| compound | space group | method | remark | ΔEf [eV atom⁻¹] | experiment |
|---|---|---|---|---|---|
| rhombohedral cadmium hafnate | R3c, no. 161 | DFT-PBE | - | -2.5 | - |
| orthorhombic CoCs2Se2 | Ibam, no. 72 | DFT-PBE | not the ground state; doubtful: it includes the strain energy of another functional's geometry | -0.8 | - |
| Ga4As | P-43m | DFT (LDA) | - | 0.2 | - |
| Os3Ga | Fm-3m | vdW-DF-C09 | doubtful: it includes the strain energy of another functional's geometry | 0.5 | - |
| tetragonal Pb2GeSiO8 | P-4m2, no. 115 | DFT-PBEsol | - | -1.2 | - |
| SnHf3Se2Te6 | P3m1 | r²SCAN+rVV10 | doubtful: it includes the strain energy of another functional's geometry | -0.7 | - |
| trigonal NbZrHf2Te8 | P-3m1, no. 164 | PBE+D3(BJ) | - | -0.7 | - |
| trigonal Mg6S3Se2Te | P3m1, no. 156 | PET-MAD-S 1.6 (machine-learned potential) | - | -1.5 | - |
| TaSiGe2 | R3m | DFT-PBE | doubtful: it includes the strain energy of another functional's geometry | 0.6 | - |
| rhombohedral AgYOSe | R3m, no. 160 | DFT-r2SCAN | doubtful: it includes the strain energy of another functional's geometry | -1.8 | - |
| trigonal Ga2Sn2Te5 | P-3m1, no. 164 | PET-OMat-S (machine-learned potential) | doubtful: it includes the strain energy of another functional's geometry | -0.2 | - |
| rhombohedral gallium phosphide | R-3m, no. 166 | DFT-PBE | - | -0.3 | GaP (cubic, F-43m): formation enthalpy -102.5 kJ/mol (298 K) |
| tetragonal magnesium titanate | P4mm, no. 99 | PBE+D3(BJ) | - | -2.8 | MgTiO3 (geikielite, R-3): formation enthalpy -375.8 kcal/mol |
| AuGaS2 | P3m1 | MACE-MPA-0 (machine-learned potential) | - | -0.2 | - |
| hexagonal Sn3Mn5 | P6_3/mcm, no. 193 | DFT-PBE | - | 0.2 | - |
| orthorhombic ordered GaTe0.5S0.5 | Fmmm, no. 69 | SCAN | doubtful: it includes the strain energy of another functional's geometry | -0.3 | - |
| monoclinic RuNb2ZrSi4 | Pm, no. 6 | optB88-vdW | - | -0.4 | - |
| monoclinic ordered Zr0.4Ti0.6N | C2/m, no. 12 | DFT-PBE | - | -1.7 | - |
| monoclinic Ni2Pd2GeSi3 | Pm, no. 6 | DFT-PBE | - | -0.5 | - |
| tetragonal Ni2EuGeSb | P4/nmm, no. 129 | PBE+U | - | -0.5 | - |
| hexagonal molybdenum monoarsenide | P6_3/mmc, no. 194 | LAK | - | -0.2 | - |
| orthorhombic ordered CoGe0.5Si0.5 | Pmn2_1, no. 31 | MS2 | doubtful: it includes the strain energy of another functional's geometry | -0.4 | - |
| cubic Ge2Si | Fm-3m, no. 225 | DFT (LDA) | - | 0.4 | - |
| hexagonal ordered MnSe0.5Te0.5 | P-6m2, no. 187 | DFT-PBE | doubtful | -0.3 | - |